| Formula | Symmetry | System | Method | Remark | Result |
|---|---|---|---|---|---|
| triclinic Ge4SeS3 | P-1 | Nb on the Ge site, chemically ordered alloy, 2i site, 3 S neighbors, mean bond length 2.44 Å | DD-RSH-CAM | less sure for a partly filled d or f shell | (+/0) donor level above the valence band 0.47 eV; (+/0) donor level below the conduction band 1.10 eV; (0/-) acceptor level above the valence band 1.32 eV; (0/-) acceptor level below the conduction band 0.25 eV |
| orthorhombic antimony(III) selenide | Pnma | Li on the Sb site, at the 4c position, 6 × Se at ⟨d⟩ = 2.95 Å | HSE06 hybrid DFT | - | nearest-neighbour distance dNN of Li (neighbour: Se), charge 0 2.59 Å; Li dopant offset from the lattice site at q = 0 0.44 Å; nearest-neighbour distance dNN of Li (neighbour: Se), charge -2 2.60 Å; Li dopant offset from the lattice site at q = -2 0.55 Å |
| non-crystalline In-Zn oxide of metal composition In:Zn = 5:1 | - | O atom (bonded to 3 In at 2.06 to 2.15 Å), no defects, quench #3 | r2SCAN with semicore states | such values missed their lab check; a learned potential made the glass | ¹⁷O quadrupolar coupling constant C_Q 5.12 MHz |
| HI adsorbed on Ru(0001) precovered with 2.5 acac per nm² | - | 1.59 nm² cell, acac: acetylacetonate | optB88-vdW//rev-vdW-DF2 | the same calculation in rev-vdW-DF2 missed its lab check on clean surfaces; an adsorbed state may be short-lived; only a state on top of the layer, and a chemisorbed one may have been missed | adsorption energy E_ads (negative = bound) -0.61 eV |